Compound & Functional & Remark & Adatom adsorption energy, E$_{ads}$ = E(slab+atom) − E(slab) − E(atom) [eV] \\
\hline
individual Pt atom on the (111) surface of Cu & r²SCAN+rVV10 & this method missed its lab check on metal adatoms & -4.732 \\
a single Co adatom on one layer of pseudomorphic Ir on Ru(0001) & RPBE & the same calculation in r2SCAN+rVV10 missed its lab check on metal adatoms; the added element's arrangement is assumed & -3.392 \\
individual N atom on the (111) surface of Ir & r²SCAN+rVV10 & not checked against measurements & -5.035 \\
a single Mo adatom on W(110) with Pd in a quarter of its top layer & DFT-PBEsol & the same calculation in r2SCAN+rVV10 missed its lab check on metal adatoms; the added element's arrangement is assumed & -6.141 \\
a single Cu adatom on Co(0001) with a quarter monolayer of N & RPBE & the same calculation in r2SCAN+rVV10 missed its lab check on metal adatoms; the added element's arrangement is assumed & -2.254 \\
single Co adatom on bare α-quartz SiO2(0001), closed by siloxane bridges & DFT-PBEsol & the same calculation in r2SCAN+rVV10 missed its lab check on metal adatoms & -0.204 \\
Pt/TiN(100) (single adatom, bare surface) & RPBE & the same calculation in r2SCAN+rVV10 missed its lab check on metal adatoms; the program warned about an electronic state & -3.393 \\
individual W atom on the (100) surface of Rh & DFT-PBEsol & the same calculation in r2SCAN+rVV10 missed its lab check on metal adatoms; the adatom is metastable, as it's lower once it enters or rearranges the surface & -8.163 \\
single Ru adatom on one layer of pseudomorphic Nb on Mo(110) & DFT-PBEsol & the same calculation in r2SCAN+rVV10 missed its lab check on metal adatoms; the added element's arrangement is assumed & -7.101 \\
individual O atom on the (111) surface of Al & DFT-PBEsol & not checked against measurements & -7.831 \\
a single Mo adatom on Pd(111) & r²SCAN+rVV10 & this method missed its lab check on metal adatoms; functionals disagree on its spin; the slab's magnetism may be an artefact & -3.509 \\
a single Mo adatom on Ta(110) with In in a quarter of its top layer & RPBE & the same calculation in r2SCAN+rVV10 missed its lab check on metal adatoms; the added element's arrangement is assumed & -4.163 \\
a single Ti adatom on monolayer MoS2 & rev-vdW-DF2 & the same calculation in r2SCAN+rVV10 missed its lab check on metal adatoms; the adatom is metastable, as it's lower once it enters or rearranges the surface; functionals disagree on its spin & -2.832 \\
individual Ru atom on the (111) surface of Ag & RPBE & the same calculation in r2SCAN+rVV10 missed its lab check on metal adatoms & -1.958 \\
a single Ru adatom on Si(111), with one F on each top Si atom & HSE06+D3(BJ)//r²SCAN+rVV10 & the same calculation in r2SCAN+rVV10 missed its lab check on metal adatoms; it lies within the top layers, so is no ordinary adatom; may depend on the cell and k-mesh; an idealized termination & -3.803 \\
single Ru atom adsorbed on the bare (001) surface of W$_{2}$N in the tetragonal β-Mo$_{2}$N structure & rev-vdW-DF2 & the same calculation in r2SCAN+rVV10 missed its lab check on metal adatoms; the adatom is metastable, as it's lower once it enters or rearranges the surface; the surface is metastable, as it has a lower form & -6.153 \\
a single Co adatom on Ni(111) & r²SCAN+rVV10 & this method missed its lab check on metal adatoms & -3.667 \\
a single As adatom on bare InAs(110) & DFT-PBEsol & not checked against measurements & -2.212 \\
Ir/AlN(10-10) (single adatom, bare surface) & rev-vdW-DF2 & the same calculation in r2SCAN+rVV10 missed its lab check on metal adatoms & -4.045 \\